gas-phase oxidative addition Ir(hfac)(CO)2 + H2 → IrH2(hfac)(CO)2, hfac: hexafluoroacetylacetonate / ωB97M-V//ωB97X-D3(BJ) (remark: this method missed its lab check on transition metals' reaction enthalpies) / ΔH_rxn at 298 K: -17.6 kJ mol⁻¹ / reaction free energy ΔG at 100 °C and 1 bar: 23.0 kJ mol⁻¹ / reaction free energy ΔG at 200 °C and 1 bar: 34.4 kJ mol⁻¹ / reaction free energy ΔG at 300 °C and 1 bar: 46.1 kJ mol⁻¹ / reaction free energy ΔG at 400 °C and 1 bar: 57.8 kJ mol⁻¹
InGaZnO4 (amorphous, quench rate = 3 K/ps), O atom (bonded to 1 In and 3 Zn; 3.86 Å from the defect) at interstitial H (charge -1; as H on metal; nearest metals In at 1.9 Å, Zn at 1.9 Å, Zn at 2.5 Å, In at 3.2 Å and In at 3.3 Å) / r2SCAN (remark: such values missed their lab check; a learned potential made the glass; usually not the lowest form at this charge; includes a lasting rearrangement of the glass) / ¹⁷O C_Q: -2.52 MHz / quadrupolar asymmetry parameter ηQ: 0.45
vacuum-separated ZrO2 (011) slab containing 8 cation planes and constructed from the non-centrosymmetric orthorhombic structure (space group Pca2_1), polar axis along c, 3 HF adsorbed on each surface per 38 Å² cell / r2SCAN on r2SCAN+rVV10 geometries (remark: not checked against measurements) / ΔE_bulk of the parent phase relative to the m-phase (P21/c): 50.0 meV per cation
perovskite SrTiO3:Mg,La (1 Mg_Ti + 2 La_Sr per 4 f.u.), most favorable arrangement found, cell and ions relaxed, space group P1, referred to pseudo-cubic axes a ≤ b ≤ c / r2SCAN+rVV10 (remark: this method missed its lab check; the cell is polar, so this may be a frozen ferroelectric's response; omits the quantum motion that keeps real SrTiO3 non-polar) / soft-mode frequency along the a axis: 69 cm-1 / soft-mode frequency along the b axis: 149 cm-1 / soft-mode frequency along the c axis: 101 cm-1 / soft-mode fraction of the ionic dielectric constant along a: 0.11 / fractional soft-mode contribution to ε_ion along b: 0.40 / relative weight of the soft mode in the phonon part of the permittivity (E ∥ c): 0.54